Calculated properties

crystal & space group & case & method & remark & result & experimental value \\
\hline
Nb$_{4}$GePN$_{2}$ & P$\bar{6}$m2 & - & hybrid DFT (HSE06) & - & density of states within about 0.2 eV of the Fermi level 0.398 states/eV per atom & - \\
Heusler TaNi$_{2}$Ga & - & - & HSE12s & - & density of states within about 0.2 eV of the Fermi level 0.321 states/eV per atom; mean Fermi velocity 5.618 10⁵ m/s & - \\
WMo$_{2}$Ta & P4/mmm & - & DFT (PBEsol) & - & elastic constant C13 172.1 GPa; elastic constant C33 476.6 GPa; elastic constant C44 108.8 GPa; Poisson's ratio (Hill average) 0.303; longitudinal speed of sound in a polycrystal 5.514 km/s; transverse speed of sound in a polycrystal 2.929 km/s & - \\
NbMoCN & R3m & - & hybrid DFT (HSE06) & without LO-TO splitting & highest zone-center phonon frequency 728 cm-1 & - \\
CsAgF$_{5}$ & C2/m & - & hybrid DFT (HSE06) & - & formation energy -1.44 eV/atom & - \\
AlInGa4P2Sb4 & #8 & - & PET-OMat-S (machine-learned potential) & - & volume 28.0 Å³/atom & - \\
TaNbCo$_{2}$Si$_{2}$ & P$\bar{4}$m2 & biaxially strained by +1.5% in the (001) plane & DFT (PBEsol) & doubtful & mean electronic relative permittivity 21.22; long-wavelength refractive index (mean over directions) 4.606 & - \\
Ga$_{5}$N$_{3}$PAs & Imm2 & - & DFT (PBEsol) & - & bulk modulus 126 GPa & - \\
CoIn$_{2}$Cu & P4/mmm & - & hybrid DFT (HSE06) & not the ground state; doubtful: it relaxed to a cell whose proportions differ from the given one's by over 8% & volume 17.5 Å³/atom & - \\
ordered InSb$_{0.6}$As$_{0.4}$ & C2 & - & PET-OMAD-S (machine-learned potential) & without LO-TO splitting & highest zone-center phonon frequency 209 cm-1 & - \\
gamma′-Ni3Al & Pm-3m & -1% uniaxial strain along [001] & vdW-DF2 & - & net magnetic moment 0.17 μB/atom & unstrained Ni3Al (Pm-3m): saturation moment per atom 0.0563 μB (magnetization measurement) \\
KBaSeBr & P4/mmm & - & rSCAN & - & computed smallest direct gap 2.654 eV & - \\
LaAuO$_{2}$ & R$\bar{3}$m & 4 GPa & DFT (r2SCAN) & - & static dielectric constant 12.0 & - \\
Zr$_{3}$SSe$_{5}$ & P3m1 & biaxially strained by +2% in the (0001) plane & HSE06+D3(BJ) & - & volume 24.1 Å³/atom & - \\
Zn$_{2}$Hg$_{2}$SeS$_{2}$Te & Pm & - & DFT (r2SCAN) & - & density 6.509 g/cm³; mean distance to the nearest neighbour 2.472 Å; lattice constant a 6.921 Å; lattice constant b 4.143 Å; lattice constant c 7.141 Å; β of the conventional cell 90.13 ° & - \\
wurtzite gallium nitride & - & shear strain of +6.75% between the [11$\bar{2}$0] and [1$\bar{1}$00] directions & DFT (r2SCAN) & - & mean distance to the nearest neighbour 1.935 Å; shortest distance from Ga to its first shell of neighbours 1.935 Å; longest distance from Ga to its first shell of neighbours 1.960 Å & - \\